First-principles data

We ran RPBE//rev-vdW-DF2 on the reaction Ti(N(CH3)2)2(NH2)(Cp)* → Ti(N(CH3)2)2(Cp)* + NH2* on N/Ti-terminated TiN(100) and found that its forward barrier E_a,fwd, referenced to the adsorbed reactant is 0.81 eV.
When RuH* → Ru* + H* on Al-terminated RuAl(100) is calculated with rev-vdW-DF2 (remark: this method missed its lab check), the forward barrier E_a,fwd, referenced to the adsorbed reactant is 0.73 eV.
We ran rev-vdW-DF2 on the reaction RhCp(CO)2* → Rh(CO)2* + (Cp)* on Rh(111) (remark: this method missed its lab check; it probably has a faster way to split; DFT didn't follow the whole path) and found that its forward barrier E_a,fwd, referenced to the adsorbed reactant is 0.44 eV and its TS energy vs. gas-phase reactant is -2.74 eV.
We ran optB88-vdW//rev-vdW-DF2 on dissociation of adsorbed cyclo[C(CC)CCC(CH2)CHCH] into cyclo[C(CC)CCC(CH)CHCH]* and H* on Ru(10-15) (remark: the same calculation in rev-vdW-DF2 missed its lab check) and found that its forward barrier E_a,fwd, referenced to the adsorbed reactant is 0.94 eV.